Compound, Functional, Remark, Result
junction between In0.375Ga0.625As0.375Sb0.625 and gallium antimonide on a (001) GaSb substrate, HSE06 with spin–orbit coupling, -, electron barrier from In0.375Ga0.625As0.375Sb0.625 into GaSb 0.446 eV; hole barrier from In0.375Ga0.625As0.375Sb0.625 into GaSb -0.141 eV; calculated band gap of In0.375Ga0.625As0.375Sb0.625 0.284 eV; calculated band gap of GaSb 0.589 eV
junction between Al0.5625Ga0.4375As0.6875P0.3125 and germanium on a (110) Ge substrate, HSE06 with spin–orbit coupling, this method failed a lab check: barrier for electrons, electron barrier from Al0.5625Ga0.4375As0.6875P0.3125 into Ge -0.207 eV
junction between AlP1−xSbx (x = 0.25) and In0.125Al0.5625Ga0.3125As0.625P0.375 on a (001) GaAs substrate, HSE06 with spin–orbit coupling, -, electron barrier from AlP0.75Sb0.25 into In0.125Al0.5625Ga0.3125As0.625P0.375 0.366 eV; hole barrier from AlP0.75Sb0.25 into In0.125Al0.5625Ga0.3125As0.625P0.375 0.092 eV; calculated band gap of AlP0.75Sb0.25 1.504 eV; calculated band gap of In0.125Al0.5625Ga0.3125As0.625P0.375 1.962 eV
junction between InAs1−xPx (x = 0.9375) and In0.8125Al0.1875As0.25P0.75 on a (001) InP substrate, HSE06 with spin–orbit coupling, -, electron barrier from InAs0.0625P0.9375 into In0.8125Al0.1875As0.25P0.75 0.158 eV; hole barrier from InAs0.0625P0.9375 into In0.8125Al0.1875As0.25P0.75 -0.004 eV; calculated band gap of InAs0.0625P0.9375 1.309 eV; calculated band gap of In0.8125Al0.1875As0.25P0.75 1.464 eV
Si0.5Ge0.5/Si0.875Sn0.125 on Si0.5Ge0.5(001), HSE06 with spin–orbit coupling, -, electron barrier from Si0.5Ge0.5 into Si0.875Sn0.125 -0.161 eV; hole barrier from Si0.5Ge0.5 into Si0.875Sn0.125 0.037 eV; calculated band gap of Si0.5Ge0.5 0.968 eV; calculated band gap of Si0.875Sn0.125 0.844 eV
junction between CaSnxTi1−xO3 (x = 0.5) and BaxSr1−xGeO3 (x = 0.5) on a (001) CaSn0.5Ti0.5O3 substrate, a dielectric-dependent hybrid with spin–orbit coupling, this method failed a lab check: barrier for electrons, electron barrier from CaSn0.5Ti0.5O3 into Ba0.5Sr0.5GeO3 -3.292 eV
junction between strontium stannate and LaAlxSc1−xO3 (x = 0.25) on a (001) AgTaO3 substrate, a dielectric-dependent hybrid with spin–orbit coupling, this method failed a lab check: barrier for electrons, electron barrier from SrSnO3 into LaAl0.25Sc0.75O3 2.480 eV
junction between Hg0.1875Mg0.8125S0.3125Se0.6875 and Zn0.5625Mg0.4375S0.4375Te0.5625 on a (001) Zn0.125Mg0.875Se substrate, HSE06 with spin–orbit coupling, -, electron barrier from Hg0.1875Mg0.8125S0.3125Se0.6875 into Zn0.5625Mg0.4375S0.4375Te0.5625 0.689 eV; hole barrier from Hg0.1875Mg0.8125S0.3125Se0.6875 into Zn0.5625Mg0.4375S0.4375Te0.5625 -0.940 eV; calculated band gap of Hg0.1875Mg0.8125S0.3125Se0.6875 2.593 eV; calculated band gap of Zn0.5625Mg0.4375S0.4375Te0.5625 2.341 eV
junction between Al0.8125Ga0.1875As0.5Sb0.5 and InxAl1−xAs (x = 0.6875) on a (001) InP substrate, HSE06 with spin–orbit coupling, -, electron barrier from Al0.8125Ga0.1875As0.5Sb0.5 into In0.6875Al0.3125As -0.719 eV; hole barrier from Al0.8125Ga0.1875As0.5Sb0.5 into In0.6875Al0.3125As 0.157 eV; calculated band gap of Al0.8125Ga0.1875As0.5Sb0.5 1.565 eV; calculated band gap of In0.6875Al0.3125As 1.003 eV
Al0.4375Ga0.5625P/In0.1875Al0.8125P on Al0.4375Ga0.5625P(001), HSE06 with spin–orbit coupling, -, electron barrier from Al0.4375Ga0.5625P into In0.1875Al0.8125P -0.276 eV; hole barrier from Al0.4375Ga0.5625P into In0.1875Al0.8125P 0.134 eV; calculated band gap of Al0.4375Ga0.5625P 2.235 eV; calculated band gap of In0.1875Al0.8125P 2.093 eV
junction between gallium antimonide and In0.375Al0.625As0.5Sb0.5 on a (001) InAs substrate, HSE06 with spin–orbit coupling, -, electron barrier from GaSb into In0.375Al0.625As0.5Sb0.5 0.104 eV; hole barrier from GaSb into In0.375Al0.625As0.5Sb0.5 0.512 eV; calculated band gap of GaSb 0.610 eV; calculated band gap of In0.375Al0.625As0.5Sb0.5 1.226 eV
Al0.75Ga0.25As0.6875Sb0.3125/AlAs0.875Sb0.125 on AlAs0.875Sb0.125(110), HSE06 with spin–orbit coupling, -, electron barrier from Al0.75Ga0.25As0.6875Sb0.3125 into AlAs0.875Sb0.125 -0.075 eV; hole barrier from Al0.75Ga0.25As0.6875Sb0.3125 into AlAs0.875Sb0.125 0.429 eV; calculated band gap of Al0.75Ga0.25As0.6875Sb0.3125 1.392 eV; calculated band gap of AlAs0.875Sb0.125 1.746 eV
junction between GaAs1−xPx (x = 0.125) and AlxGa1−xP (x = 0.9375) on a (001) In0.1875Al0.8125P substrate, HSE06 with spin–orbit coupling, -, electron barrier from GaAs0.875P0.125 into Al0.9375Ga0.0625P -0.489 eV; hole barrier from GaAs0.875P0.125 into Al0.9375Ga0.0625P 1.042 eV; calculated band gap of GaAs0.875P0.125 1.540 eV; calculated band gap of Al0.9375Ga0.0625P 2.093 eV
junction between aluminum antimonide and Al0.5625Ga0.4375As0.125Sb0.875 on a (001) AlSb substrate, HSE06 with spin–orbit coupling, -, electron barrier from AlSb into Al0.5625Ga0.4375As0.125Sb0.875 -0.189 eV; hole barrier from AlSb into Al0.5625Ga0.4375As0.125Sb0.875 -0.211 eV; calculated band gap of AlSb 1.543 eV; calculated band gap of Al0.5625Ga0.4375As0.125Sb0.875 1.144 eV
junction between InxAl1−xSb (x = 0.75) and InxAl1−xSb (x = 0.625) on a (110) InSb substrate, HSE06 with spin–orbit coupling, -, electron barrier from In0.75Al0.25Sb into In0.625Al0.375Sb 0.075 eV; hole barrier from In0.75Al0.25Sb into In0.625Al0.375Sb 0.027 eV; calculated band gap of In0.75Al0.25Sb 0.326 eV; calculated band gap of In0.625Al0.375Sb 0.428 eV
junction between In0.875Ga0.125As0.125P0.875 and In0.8125Ga0.1875As0.75P0.25 on a (001) InP substrate, HSE06 with spin–orbit coupling, -, electron barrier from In0.875Ga0.125As0.125P0.875 into In0.8125Ga0.1875As0.75P0.25 -0.270 eV; hole barrier from In0.875Ga0.125As0.125P0.875 into In0.8125Ga0.1875As0.75P0.25 -0.301 eV; calculated band gap of In0.875Ga0.125As0.125P0.875 1.239 eV; calculated band gap of In0.8125Ga0.1875As0.75P0.25 0.668 eV
junction between HgxMg1−xS (x = 0.25) and MgS1−xSex (x = 0.0625) on a (001) ZnSe substrate, HSE06 with spin–orbit coupling, -, electron barrier from Hg0.25Mg0.75S into MgS0.9375Se0.0625 0.984 eV; hole barrier from Hg0.25Mg0.75S into MgS0.9375Se0.0625 0.484 eV; calculated band gap of Hg0.25Mg0.75S 2.879 eV; calculated band gap of MgS0.9375Se0.0625 4.347 eV
junction between ZnxMg1−xSe (x = 0.1875) and MgS1−xSex (x = 0.6875) on a (110) InP substrate, HSE06 with spin–orbit coupling, -, electron barrier from Zn0.1875Mg0.8125Se into MgS0.3125Se0.6875 0.139 eV; hole barrier from Zn0.1875Mg0.8125Se into MgS0.3125Se0.6875 0.259 eV; calculated band gap of Zn0.1875Mg0.8125Se 3.213 eV; calculated band gap of MgS0.3125Se0.6875 3.611 eV
Hg0.625Zn0.0625Mg0.3125S/MgS0.25Se0.6875Te0.0625 on CdS(001), HSE06 with spin–orbit coupling, -, electron barrier from Hg0.625Zn0.0625Mg0.3125S into MgS0.25Se0.6875Te0.0625 1.556 eV; hole barrier from Hg0.625Zn0.0625Mg0.3125S into MgS0.25Se0.6875Te0.0625 0.198 eV; calculated band gap of Hg0.625Zn0.0625Mg0.3125S 1.473 eV; calculated band gap of MgS0.25Se0.6875Te0.0625 3.227 eV
junction between KxAg1−xNbO3 (x = 0.5) and potassium tantalate on a (001) SrTiO3 substrate, a dielectric-dependent hybrid with spin–orbit coupling, this method failed a lab check: barrier for electrons, electron barrier from K0.5Ag0.5NbO3 into KTaO3 0.567 eV
junction between Si1−xGex (x = 0.84375) and Si1−xGex (x = 0.71875) on a (001) Ge substrate, HSE06 with spin–orbit coupling, -, electron barrier from Si0.15625Ge0.84375 into Si0.28125Ge0.71875 -0.141 eV; hole barrier from Si0.15625Ge0.84375 into Si0.28125Ge0.71875 0.072 eV; calculated band gap of Si0.15625Ge0.84375 0.844 eV; calculated band gap of Si0.28125Ge0.71875 0.774 eV
junction between In0.625Ga0.375As0.1875P0.8125 and indium phosphide on a (001) InP substrate, HSE06 with spin–orbit coupling, -, electron barrier from In0.625Ga0.375As0.1875P0.8125 into InP -0.018 eV; hole barrier from In0.625Ga0.375As0.1875P0.8125 into InP 0.210 eV; calculated band gap of In0.625Ga0.375As0.1875P0.8125 1.192 eV; calculated band gap of InP 1.384 eV
junction between Si1−xGex (x = 0.875) and Si1−xGex (x = 0.75) on a (110) Si0.25Ge0.75 substrate, HSE06 with spin–orbit coupling, -, electron barrier from Si0.125Ge0.875 into Si0.25Ge0.75 -0.014 eV; hole barrier from Si0.125Ge0.875 into Si0.25Ge0.75 0.130 eV; calculated band gap of Si0.125Ge0.875 0.826 eV; calculated band gap of Si0.25Ge0.75 0.943 eV
junction between InAs1−xSbx (x = 0.1875) and In0.4375Al0.5625As0.5Sb0.5 on a (001) GaSb substrate, HSE06 with spin–orbit coupling, -, electron barrier from InAs0.8125Sb0.1875 into In0.4375Al0.5625As0.5Sb0.5 0.905 eV; hole barrier from InAs0.8125Sb0.1875 into In0.4375Al0.5625As0.5Sb0.5 0.101 eV; calculated band gap of InAs0.8125Sb0.1875 0.111 eV; calculated band gap of In0.4375Al0.5625As0.5Sb0.5 1.117 eV
junction between Hg0.0625Zn0.9375S0.4375Se0.5625 and AlxGa1−xAs (x = 0.375) on a (110) Ge substrate, HSE06 with spin–orbit coupling, this method failed a lab check: barrier for electrons, electron barrier from Hg0.0625Zn0.9375S0.4375Se0.5625 into Al0.375Ga0.625As 0.498 eV
PbTiO3/La0.5Y0.5Al0.75Ga0.25O3 on NdGaO3(001), a dielectric-dependent hybrid with spin–orbit coupling, this method failed a lab check: barrier for electrons, electron barrier from PbTiO3 into La0.5Y0.5Al0.75Ga0.25O3 3.084 eV
In0.1875Ga0.8125Sb/InAs on GaSb(110), HSE06 with spin–orbit coupling, -, electron barrier from In0.1875Ga0.8125Sb into InAs -0.875 eV; hole barrier from In0.1875Ga0.8125Sb into InAs 0.677 eV; calculated band gap of In0.1875Ga0.8125Sb 0.452 eV; calculated band gap of InAs 0.253 eV
GaAs0.6875P0.3125/GaAs on GaAs(001), HSE06 with spin–orbit coupling, -, electron barrier from GaAs0.6875P0.3125 into GaAs -0.163 eV; hole barrier from GaAs0.6875P0.3125 into GaAs -0.082 eV; calculated band gap of GaAs0.6875P0.3125 1.550 eV; calculated band gap of GaAs 1.304 eV
junction between ZnxCd1−xSe (x = 0.875) and MgS1−xSex (x = 0.125) on a (001) GaAs substrate, HSE06 with spin–orbit coupling, -, electron barrier from Zn0.875Cd0.125Se into MgS0.875Se0.125 0.661 eV; hole barrier from Zn0.875Cd0.125Se into MgS0.875Se0.125 1.434 eV; calculated band gap of Zn0.875Cd0.125Se 2.139 eV; calculated band gap of MgS0.875Se0.125 4.234 eV
junction between Al0.4375Ga0.5625As0.9375Sb0.0625 and InxAl1−xAs (x = 0.125) on a (001) In0.125Al0.875As substrate, HSE06 with spin–orbit coupling, -, electron barrier from Al0.4375Ga0.5625As0.9375Sb0.0625 into In0.125Al0.875As -0.075 eV; hole barrier from Al0.4375Ga0.5625As0.9375Sb0.0625 into In0.125Al0.875As 0.352 eV; calculated band gap of Al0.4375Ga0.5625As0.9375Sb0.0625 1.668 eV; calculated band gap of In0.125Al0.875As 1.946 eV
junction between Si1−xGex (x = 0.84375) and Si1−xGex (x = 0.71875) on a (110) Si0.28125Ge0.71875 substrate, HSE06 with spin–orbit coupling, -, electron barrier from Si0.15625Ge0.84375 into Si0.28125Ge0.71875 -0.061 eV; hole barrier from Si0.15625Ge0.84375 into Si0.28125Ge0.71875 0.134 eV; calculated band gap of Si0.15625Ge0.84375 0.875 eV; calculated band gap of Si0.28125Ge0.71875 0.948 eV
junction between Al0.0625Ga0.9375As0.8125P0.1875 and Al0.875Ga0.125As0.8125P0.1875 on a (001) GaAs substrate, HSE06 with spin–orbit coupling, -, electron barrier from Al0.0625Ga0.9375As0.8125P0.1875 into Al0.875Ga0.125As0.8125P0.1875 -0.063 eV; hole barrier from Al0.0625Ga0.9375As0.8125P0.1875 into Al0.875Ga0.125As0.8125P0.1875 0.487 eV; calculated band gap of Al0.0625Ga0.9375As0.8125P0.1875 1.525 eV; calculated band gap of Al0.875Ga0.125As0.8125P0.1875 1.949 eV